- La2O2(O2) in C2/m, electrons: HSE06 with spin–orbit coupling Seebeck coefficient at 300 K and a carrier concentration of 1e+18 cm⁻³ -554 uV/K, Seebeck coefficient at 300 K and a carrier concentration of 1e+19 cm⁻³ -357 uV/K, Seebeck coefficient at 300 K and a carrier concentration of 1e+20 cm⁻³ -171 uV/K, Seebeck coefficient at 300 K and a carrier concentration of 1e+21 cm⁻³ -61 uV/K
- double perovskite BiYBa2O6, electrons as charge carriers: r²SCAN with spin–orbit coupling Seebeck coefficient at 300 K and a carrier concentration of 1e+18 cm⁻³ -512 uV/K, Seebeck coefficient at 300 K and a carrier concentration of 1e+19 cm⁻³ -317 uV/K, Seebeck coefficient at 300 K and a carrier concentration of 1e+20 cm⁻³ -142 uV/K, Seebeck coefficient at 300 K and a carrier concentration of 1e+21 cm⁻³ -39 uV/K
- DyCuOSe in P4/nmm, electrons: HSE06 Seebeck coefficient at 300 K and a carrier concentration of 1e+18 cm⁻³ -320 uV/K, Seebeck coefficient at 300 K and a carrier concentration of 1e+19 cm⁻³ -142 uV/K, Seebeck coefficient at 300 K and a carrier concentration of 1e+20 cm⁻³ -40 uV/K
- antiperovskite BiSr3N, electrons as charge carriers: r²SCAN with spin–orbit coupling (remark: The undoped crystal's own electrons and holes change the coefficient by 10 μV/K or more up to 10¹⁸ per cm³ at 600 K and up to 10¹⁹ at 900 K, and the second set's often at heavier doping and lower temperature too. Those values hang on the gap, and on giving electrons and holes the same relaxation time. r2SCAN usually makes a gap too narrow. HSE06 gives these bands a gap of 0.58 eV) Seebeck coefficient at 300 K and a carrier concentration of 1e+18 cm⁻³ -393 uV/K, Seebeck coefficient at 300 K and a carrier concentration of 1e+19 cm⁻³ -206 uV/K, Seebeck coefficient at 300 K and a carrier concentration of 1e+20 cm⁻³ -74 uV/K
- PrLi3Sb2 in P-3m1, #164, p-type carriers: r²SCAN with spin–orbit coupling (remark: The undoped crystal's own electrons and holes change the coefficient by 10 μV/K or more up to 10¹⁹ per cm³ at 300 K, up to 10²⁰ at 600 K and up to 10²⁰ at 900 K, and the second set's often at heavier doping and lower temperature too. Those values, of which some even have their sign reversed, hang on the overlap, and on giving electrons and holes the same relaxation time. r2SCAN can close a real gap. In the DFT code and without spin-orbit coupling, HSE06 gives these bands a gap of 0.07 eV) Seebeck coefficient at 300 K and a carrier concentration of 1e+18 cm⁻³ -38 uV/K, Seebeck coefficient at 300 K and a carrier concentration of 1e+19 cm⁻³ -29 uV/K, Seebeck coefficient at 300 K and a carrier concentration of 1e+20 cm⁻³ 50 uV/K, Seebeck coefficient at 300 K and a carrier concentration of 1e+21 cm⁻³ 22 uV/K
- cubic silver(I) oxide, p-type carriers: HSE06 with spin–orbit coupling Seebeck coefficient at 300 K and a carrier concentration of 1e+18 cm⁻³ 439 uV/K, Seebeck coefficient at 300 K and a carrier concentration of 1e+19 cm⁻³ 249 uV/K, Seebeck coefficient at 300 K and a carrier concentration of 1e+20 cm⁻³ 107 uV/K, Seebeck coefficient at 300 K and a carrier concentration of 1e+21 cm⁻³ 67 uV/K
- double perovskite InSr2SbO6, electrons as charge carriers: HSE06 with spin–orbit coupling Seebeck coefficient at 300 K and a carrier concentration of 1e+18 cm⁻³ -358 uV/K, Seebeck coefficient at 300 K and a carrier concentration of 1e+19 cm⁻³ -172 uV/K, Seebeck coefficient at 300 K and a carrier concentration of 1e+20 cm⁻³ -50 uV/K
- IrBr3 in C2/m, holes: r²SCAN with spin–orbit coupling Seebeck coefficient at 300 K and a carrier concentration of 1e+18 cm⁻³ 708 uV/K, Seebeck coefficient at 300 K and a carrier concentration of 1e+19 cm⁻³ 510 uV/K, Seebeck coefficient at 300 K and a carrier concentration of 1e+20 cm⁻³ 316 uV/K, Seebeck coefficient at 300 K and a carrier concentration of 1e+21 cm⁻³ 139 uV/K
- lanthanum tantalum oxynitride (LaTaON2) in Fmmm, #69, electrons as charge carriers: HSE06 with spin–orbit coupling Seebeck coefficient at 300 K and a carrier concentration of 1e+18 cm⁻³ -513 uV/K, Seebeck coefficient at 300 K and a carrier concentration of 1e+19 cm⁻³ -318 uV/K, Seebeck coefficient at 300 K and a carrier concentration of 1e+20 cm⁻³ -144 uV/K, Seebeck coefficient at 300 K and a carrier concentration of 1e+21 cm⁻³ -36 uV/K
- KZnB3O6 in P-1, holes: HSE06 with spin–orbit coupling Seebeck coefficient at 300 K and a carrier concentration of 1e+18 cm⁻³ 703 uV/K, Seebeck coefficient at 300 K and a carrier concentration of 1e+19 cm⁻³ 505 uV/K, Seebeck coefficient at 300 K and a carrier concentration of 1e+20 cm⁻³ 308 uV/K, Seebeck coefficient at 300 K and a carrier concentration of 1e+21 cm⁻³ 124 uV/K
- AlF3 in P4/mbm, holes: HSE06 with spin–orbit coupling Seebeck coefficient at 300 K and a carrier concentration of 1e+18 cm⁻³ 754 uV/K, Seebeck coefficient at 300 K and a carrier concentration of 1e+19 cm⁻³ 556 uV/K, Seebeck coefficient at 300 K and a carrier concentration of 1e+20 cm⁻³ 358 uV/K, Seebeck coefficient at 300 K and a carrier concentration of 1e+21 cm⁻³ 164 uV/K
- SrB2S4 in P21/c, #14, p-type carriers: r²SCAN with spin–orbit coupling Seebeck coefficient at 300 K and a carrier concentration of 1e+18 cm⁻³ 638 uV/K, Seebeck coefficient at 300 K and a carrier concentration of 1e+19 cm⁻³ 441 uV/K, Seebeck coefficient at 300 K and a carrier concentration of 1e+20 cm⁻³ 252 uV/K, Seebeck coefficient at 300 K and a carrier concentration of 1e+21 cm⁻³ 75 uV/K
- KHoS2 in R-3m, holes: r²SCAN with spin–orbit coupling Seebeck coefficient at 300 K and a carrier concentration of 1e+18 cm⁻³ 496 uV/K, Seebeck coefficient at 300 K and a carrier concentration of 1e+19 cm⁻³ 304 uV/K, Seebeck coefficient at 300 K and a carrier concentration of 1e+20 cm⁻³ 152 uV/K, Seebeck coefficient at 300 K and a carrier concentration of 1e+21 cm⁻³ 47 uV/K
- ZnCd2Se3 in Imm2, #44, electrons as charge carriers: r²SCAN with spin–orbit coupling Seebeck coefficient at 300 K and a carrier concentration of 1e+18 cm⁻³ -213 uV/K, Seebeck coefficient at 300 K and a carrier concentration of 1e+19 cm⁻³ -71 uV/K
- SnNa4O3 in Cc, #9, p-type carriers: HSE06 with spin–orbit coupling Seebeck coefficient at 300 K and a carrier concentration of 1e+18 cm⁻³ 606 uV/K, Seebeck coefficient at 300 K and a carrier concentration of 1e+19 cm⁻³ 408 uV/K, Seebeck coefficient at 300 K and a carrier concentration of 1e+20 cm⁻³ 218 uV/K, Seebeck coefficient at 300 K and a carrier concentration of 1e+21 cm⁻³ 76 uV/K
- Zr2Ni2InBi in I-42d, electrons: HSE06 with spin–orbit coupling Seebeck coefficient at 300 K and a carrier concentration of 1e+18 cm⁻³ -524 uV/K, Seebeck coefficient at 300 K and a carrier concentration of 1e+19 cm⁻³ -328 uV/K, Seebeck coefficient at 300 K and a carrier concentration of 1e+20 cm⁻³ -150 uV/K, Seebeck coefficient at 300 K and a carrier concentration of 1e+21 cm⁻³ -35 uV/K
- SrZr(BO3)2 in R-3, electrons: HSE06 with spin–orbit coupling Seebeck coefficient at 300 K and a carrier concentration of 1e+18 cm⁻³ -690 uV/K, Seebeck coefficient at 300 K and a carrier concentration of 1e+19 cm⁻³ -492 uV/K, Seebeck coefficient at 300 K and a carrier concentration of 1e+20 cm⁻³ -297 uV/K, Seebeck coefficient at 300 K and a carrier concentration of 1e+21 cm⁻³ -125 uV/K
- Ge3Te2Se in P-3m1, #164, electrons as charge carriers: HSE06 with spin–orbit coupling Seebeck coefficient at 300 K and a carrier concentration of 1e+18 cm⁻³ -370 uV/K, Seebeck coefficient at 300 K and a carrier concentration of 1e+19 cm⁻³ -227 uV/K, Seebeck coefficient at 300 K and a carrier concentration of 1e+20 cm⁻³ -142 uV/K, Seebeck coefficient at 300 K and a carrier concentration of 1e+21 cm⁻³ -81 uV/K
- magnesium hexafluorogermanate (MgGeF6) in R-3, #148, p-type carriers: HSE06 with spin–orbit coupling (remark: The holes are so heavy that they may hop rather than move in bands, which the calculation assumes) Seebeck coefficient at 300 K and a carrier concentration of 1e+18 cm⁻³ 869 uV/K, Seebeck coefficient at 300 K and a carrier concentration of 1e+19 cm⁻³ 670 uV/K, Seebeck coefficient at 300 K and a carrier concentration of 1e+20 cm⁻³ 472 uV/K, Seebeck coefficient at 300 K and a carrier concentration of 1e+21 cm⁻³ 276 uV/K
- RhSeF in P3m1, #156, electrons as charge carriers: r²SCAN with spin–orbit coupling (remark: The undoped crystal's own electrons and holes change the coefficient by 10 μV/K or more up to 10¹⁸ per cm³ at 900 K, and the second set's often at heavier doping and lower temperature too. Those values hang on the gap, and on giving electrons and holes the same relaxation time. r2SCAN usually makes a gap too narrow. HSE06 gives these bands a gap of 1.67 eV) Seebeck coefficient at 300 K and a carrier concentration of 1e+18 cm⁻³ -533 uV/K, Seebeck coefficient at 300 K and a carrier concentration of 1e+19 cm⁻³ -338 uV/K, Seebeck coefficient at 300 K and a carrier concentration of 1e+20 cm⁻³ -167 uV/K, Seebeck coefficient at 300 K and a carrier concentration of 1e+21 cm⁻³ -70 uV/K
- Cd4MgS5 in I-4, #82, electrons as charge carriers: HSE06 with spin–orbit coupling Seebeck coefficient at 300 K and a carrier concentration of 1e+18 cm⁻³ -290 uV/K, Seebeck coefficient at 300 K and a carrier concentration of 1e+19 cm⁻³ -118 uV/K, Seebeck coefficient at 300 K and a carrier concentration of 1e+20 cm⁻³ -31 uV/K
- copper(I) oxide (Cu2O) in Fd-3m, #227, p-type carriers: r²SCAN with spin–orbit coupling (remark: The undoped crystal's own electrons and holes change the coefficient by 10 μV/K or more up to 10¹⁸ per cm³ at 900 K, and the second set's often at heavier doping and lower temperature too. Those values hang on the gap, and on giving electrons and holes the same relaxation time. r2SCAN usually makes a gap too narrow. HSE06 gives these bands a gap of 2.55 eV) Seebeck coefficient at 300 K and a carrier concentration of 1e+18 cm⁻³ 558 uV/K, Seebeck coefficient at 300 K and a carrier concentration of 1e+19 cm⁻³ 362 uV/K, Seebeck coefficient at 300 K and a carrier concentration of 1e+20 cm⁻³ 184 uV/K, Seebeck coefficient at 300 K and a carrier concentration of 1e+21 cm⁻³ 88 uV/K
- potassium trisulfide (K2S3) in Cmc21, #36, p-type carriers: HSE06 with spin–orbit coupling Seebeck coefficient at 300 K and a carrier concentration of 1e+18 cm⁻³ 696 uV/K, Seebeck coefficient at 300 K and a carrier concentration of 1e+19 cm⁻³ 498 uV/K, Seebeck coefficient at 300 K and a carrier concentration of 1e+20 cm⁻³ 300 uV/K, Seebeck coefficient at 300 K and a carrier concentration of 1e+21 cm⁻³ 111 uV/K
- PdIn6Ga2O8 in Fm-3m, electrons: r²SCAN with spin–orbit coupling Seebeck coefficient at 300 K and a carrier concentration of 1e+18 cm⁻³ -276 uV/K, Seebeck coefficient at 300 K and a carrier concentration of 1e+19 cm⁻³ -109 uV/K, Seebeck coefficient at 300 K and a carrier concentration of 1e+20 cm⁻³ -30 uV/K